Computed values

Formula, System, Theory, Remark, "Reaction energy to the adsorbed products, relative to the separated reactants [eV]", Reaction energy from the separated reactants to the separated products [eV], "Reaction energy including product desorption, relative to the separated reactants, with the surface annealed [eV]", E_des of the gaseous product [eV]
amorphous HfO2 with 6.7 OH per nm², "reaction O-H* + Hf(OiPr)4 → O-Hf(OiPr)3* + iPrOH (Hf(OiPr)4 = tetraisopropoxohafnium), 2.39 nm² cell", ωB97M-V//r2SCAN+rVV10, not checked against measurements; one patch of a glass that a learned potential made, -2.95, -2.01, -2.12, 0.94